DFT results

formula & space group & system & functional & remark & result & measured \\
\hline
monoclinic AgCsS3Te & #14 & Mg-on-Ag substitution (Mg(Ag)), 1 of 4 replaced & LDA & doubtful & calculated max. energy gap near EF 1.211 eV & undoped AgCsS3Te (β-KAgTeS3 type): band gap 2.4 eV \\
monoclinic Ba6Se5 & #12 & - & PET-OMAD-S (machine-learned potential) & - & Debye temperature from elastic constants 188.0 K & - \\
monoclinic Hf2MgS4 & #12 & (001) surface plane, 16.4 Å thin film & HSE12s & - & workfunction 5.13 eV & - \\
trigonal K3O9PbTa2 & #164 & neutral missing K atom (v(K)) (site 2 of 2), calculated in a cell of 30 atoms & HSE06 & - & DOS near EF (about ±0.4 eV) 0.439 states/eV per atom & - \\
rhombohedral tin sesquiselenide & #167 & (0001) surface plane, 9.7 Å thin film & r²SCAN & - & E_surf 0.11 J m⁻² & - \\
theta-Al2Cu & I4/mcm & Mg substituting for Cu, 25% Mg & r²SCAN & - & DOS near EF (about ±0.4 eV) 0.294 states/eV per atom & - \\
Fe4Pt5Ni & P4/mmm & (110) surface, 7.6 Å film & PET-OMat-S (machine-learned potential) & - & E_surf 2.18 J m⁻² & - \\
rhombohedral ordered Ga0.875Al0.125As0.125Sb0.875 & #160 & neutral Al-on-Ga antisite defect (Al(Ga)) (site 2 of 7), calculated in a cell of 48 atoms & r²SCAN & - & average outward displacement of the defect's nearest neighbors 0.012 Å; largest atomic shift in the host crystal 0.015 Å & - \\
tetragonal ordered Cs0.5Rb0.5BrF & #107 & (100) surface plane, 10.4 Å thin film & MS1 & doubtful: it includes the strain energy of another functional's geometry & E_surf 0.19 J m⁻² & - \\
monoclinic Ge6S3Se2Te & #8 & - & PBEsol & - & polycrystalline shear modulus in the Voigt-Reuss-Hill approximation 29.13 GPa; isotropic Young's modulus in the Voigt–Reuss–Hill (VRH) scheme 66.56 GPa; Voigt-Reuss-Hill Poisson ratio ν_VRH 0.142 & - \\
monoclinic BiIrSe & #14 & (001) surface plane, 9.5 Å thin film & LDA & doubtful: it includes the strain energy of another functional's geometry & E_surf 0.90 J m⁻² & - \\
Co2PdAl3 & P4/mmm & (110) surface, 5.9 Å film & HSE12s & - & calculated electronic band gap 0.00 eV & - \\
MgZr & - & thin (001)-oriented layer, roughly 10 Å in thickness, a {100} face of the cubic parent, outermost magnesium substituted with silver & PBEsol & - & workfunction 3.75 eV & - \\
orthorhombic N2ScY & #47 & neutral missing Sc atom (v(Sc)) (site 2 of 2), 24-atom cell, chemical potentials of the pure elements & LDA & doubtful: it includes the strain energy of another functional's geometry & defect formation energy 10.37 eV & - \\
cubic GaPd & #198 & (001) surface plane, 14.6 Å thin film & HSE06 & - & workfunction 4.40 eV & - \\
Mg2ScSn3 & Cmmm & - & LDA & - & calculated electronic band gap 0.00 eV & - \\